crystal & case & method & remark & result \\
\hline
low-density amorphous InGaZnO4 (5.24 g/cm³) & O atom (bonded to 2 In, 1 Ga and 1 Zn; to 1 In, 1 Ga and 2 Zn without the defect; 2.43 Å from the defect) at an O vacancy (charge +2; the missing O was bonded to 2 In and 1 Zn; nearest metals In at 2.0 Å, In at 2.1 Å, Zn at 2.3 Å, Ga at 3.1 Å and Zn at 3.2 Å) & DFT-r2SCAN & such values missed their lab check; a learned potential made the glass; includes a lasting rearrangement of the glass & quadrupole coupling C_Q of ¹⁷O -3.54 MHz; field-gradient asymmetry η 0.22 \\
amorphous oxide with a metal composition of In:Ga:Zn = 5:1:6 & O atom (bonded to 2 In and 2 Zn; 3.02 Å from the defect) at an O vacancy (charge +2; the missing O was bonded to 3 In and 1 Zn; nearest metals In at 2.4 Å, In at 2.5 Å, Zn at 2.7 Å, In at 2.9 Å and Zn at 3.1 Å) & LAK on r2SCAN geometries & such values missed their lab check; a learned potential made the glass & quadrupole coupling C_Q of ¹⁷O -2.67 MHz \\
amorphous Ga-Zn oxide (Ga:Zn = 1:1) & O atom (bonded to 1 Ga and 2 Zn; to 1 Ga and 3 Zn without the defect; 2.95 Å from the defect) at an O vacancy holding one H (charge +1; as H on metal; the missing O was bonded to 2 Ga and 1 Zn; nearest metals Zn at 1.9 Å, Ga at 2.1 Å, Ga at 2.2 Å, Ga at 3.2 Å and Zn at 3.2 Å) & HSE06 on r2SCAN geometries & such values missed their lab check; a learned potential made the glass & quadrupole coupling C_Q of ¹⁷O 4.60 MHz \\
amorphous oxide with a metal composition of In:Ga:Zn = 3:1:1 & O atom (bonded to 3 In and 1 Zn; 3.85 Å from the defect) at interstitial H (charge -1; as a hydroxyl; nearest metals In at 2.6 Å, In at 2.6 Å, In at 3.2 Å, Ga at 3.3 Å and Zn at 3.7 Å) & DFT-r2SCAN & such values missed their lab check; a learned potential made the glass; metals trap two of the electrons, and in HSE06 such forms are almost never as stable as charge +1 & quadrupole coupling C_Q of ¹⁷O 2.54 MHz; field-gradient asymmetry η 0.72 \\
amorphous oxide with a metal composition of In:Ga:Zn = 4:2:3 & O atom (bonded to 2 In, 1 Ga and 1 Zn; 2.77 Å from the defect) at an O vacancy (charge 0; the missing O was bonded to 3 In and 1 Zn; nearest metals In at 1.9 Å, In at 2.2 Å, Zn at 2.3 Å, In at 2.3 Å and Zn at 3.2 Å) & DFT-r2SCAN & such values missed their lab check; a learned potential made the glass; it may ionize in a larger cell & quadrupole coupling C_Q of ¹⁷O 1.96 MHz; field-gradient asymmetry η 0.14 \\
amorphous In-Ga-Zn oxide (In:Ga:Zn = 3:1:2) & O atom (bonded to 2 Ga and 1 Zn at 1.82 to 2.00 Å), defect-free, quenched sample 2 & r2SCAN with semicore states & such values missed their lab check; a learned potential made the glass & quadrupole coupling C_Q of ¹⁷O 5.51 MHz \\
amorphous oxide with a metal composition of In:Ga:Zn = 2:1:1 & O atom (bonded to 2 In and 1 Ga; 2.73 Å from the defect) at interstitial H (charge +1; as a hydroxyl; nearest metals Ga at 2.4 Å, In at 2.5 Å, Zn at 2.6 Å, In at 2.6 Å and Zn at 3.0 Å) & LAK on r2SCAN geometries & such values missed their lab check; a learned potential made the glass & quadrupole coupling C_Q of ¹⁷O 3.72 MHz \\
amorphous In-Ga-Zn oxide (In:Ga:Zn = 1:3:2) & O atom (bonded to 1 In, 2 Ga and 1 Zn; 3.11 Å from the defect) at interstitial H (charge -1; as a hydroxyl; nearest metals Ga at 2.3 Å, Zn at 2.6 Å, Ga at 2.7 Å, Zn at 2.9 Å and Zn at 3.3 Å) & DFT-r2SCAN & such values missed their lab check; a learned potential made the glass; metals trap two of the electrons, and in HSE06 such forms are almost never as stable as charge +1 & quadrupole coupling C_Q of ¹⁷O 2.67 MHz; field-gradient asymmetry η 0.78 \\